r²SCAN predicts that Mg2Rh in Cmcm, No. 63 has a mean atomic volume of 16.3 Å³ per atom.
r²SCAN+rVV10 predicts that La6Sb3AsP2 in C2/m, No. 12 has a bulk modulus of 66 GPa.
r²SCAN gives Au4InGe in C2/m, No. 12 a shortest Au–Ge bond length of 2.48 Å and a shortest Au–In bond length of 2.77 Å.
r²SCAN gives Ta5P4 in I4/m, No. 87 an imaginary part of the interband dielectric function at 0.5 eV of 52, an imaginary part of the interband dielectric function at 0.75 eV of 48, an imaginary part of the interband dielectric function at 1 eV of 31, an imaginary part of the interband dielectric function at 1.25 eV of 27, an imaginary part of the interband dielectric function at 1.5 eV of 28 and an imaginary part of the interband dielectric function at 2 eV of 18.
r²SCAN shifted to the HSE06 gap predicts that Cs2NaRuF6 in Fm-3m, No. 225 has an α at 589 nm (direct transitions only) of 0.00 per μm and a photovoltaic efficiency limit of a 0.5 μm film from direct optical transitions of 0.1 %.
r²SCAN predicts that In6GaSn2 in C2/m, No. 12 has a shortest Ga–Sn bond length of 3.03 Å, a shortest In–Sn bond length of 3.09 Å and a dNN(In–In) of 3.13 Å.
r²SCAN shifted to the HSE06 gap + spin-orbit coupling predicts that C12H14BiBr5N2 in P2_1/c, No. 14 has a refractive index at 589 nm for light polarized nearly perpendicular to the ab plane of 2.06, a refractive index at 589 nm for light polarized along b of 2.29 and an index of refraction at 7° to the a-axis for a wavelength of 589 nm of 3.08.
r²SCAN+rVV10 gives C4H4ClN3 in P2_1/c, No. 14 an average QTAIM atomic volume of C of 9.1 Å^3, an average QTAIM atomic volume of H of 4.2 Å^3, an average QTAIM atomic volume of N of 14.2 Å^3 and an average QTAIM atomic volume of Cl of 27.4 Å^3.
r²SCAN predicts that ScNiRuIn in Pmmm has a 450 nm reflectance of 45 %, a 550 nm reflectance of 49 %, a 633 nm reflectance of 55 % and a 650 nm reflectance of 56 %.
r²SCAN+U gives Ca3Cr2O7 in Cmc2_1, No. 36 a calculated energy band gap of 0.75 eV.
r²SCAN gives Sc3Ru2Pt in P-3m1, No. 164 a mean atomic volume of 16.6 Å³ per atom.
r²SCAN predicts that Pd2AuF8 in C2/m, No. 12 has a largest sphere-integrated spin magnetisation of 0.52 Bohr magnetons.